Simulation summary

Formula  Case  Functional  Remark  Result
a-GeSe2  reaction Ge-Se + HBr → Ge-Br + H-Se of one molecule with one Ge-Se bond, at one 2.44 Å bond picked for a low product, with the attacked Ge bonded to 2 Se, and the leaving Se to 2 Ge at an angle of 94° to the bond, with the molecule beside it, before it reacts  r2SCAN+rVV10  a learned potential made the glass  Bader charge of the attacked Ge 0.71 e; Bader charge of the leaving Se -0.53 e; Bader charge of the molecule's Br -0.32 e; Bader charge of the transferred H 0.20 e
a-GeSe  reaction Ge-Ge + HCl → Ge-Cl + H-Ge of one molecule with one Ge-Ge bond, at one 2.47 Å bond picked as typical, with the attacked Ge bonded to 2 Se and 2 Ge, and the leaving Ge to 2 Se and 2 Ge at angles of 91°, 102° and 151° to the bond, with the molecule beside it, before it reacts  r2SCAN+rVV10  a learned potential made the glass  Bader charge of the attacked Ge 0.53 e; Bader charge of the leaving Ge 0.52 e; Bader charge of the molecule's Cl -0.37 e; Bader charge of the transferred H 0.30 e